Calculated properties

crystal  case  method  remark  formation energy of the initial state from the neutral site and gas-phase HF [eV]
regular silicon–oxygen bond near the interface of amorphous SiO₂ on β-Ga₂O₃(2̄01)  1.7 Å into the amorphous SiO2 from interface 1, total charge 0, reaction: Si-O + HF → Si-F + H-O  hybrid DFT (HSE06)  one path at one site in one model; the bonds that change differ from those named; an end point may not be fully relaxed; the reactants have a lower arrangement; not checked against measurements  0.11